β-SiC, lithium on the carbon site (Li_C), defect charge +3, off-center Li resembling an interstitial next to a vacancy, scattering by free carriers excluded, 1e20 defects per cm³ by r2SCAN + T-matrix and Boltzmann transport (remark: this method missed its lab check on dopants that give free carriers; may not be converged in the phonon mesh) => κ_L (300 K, defect mass perturbation only) 498 W/mK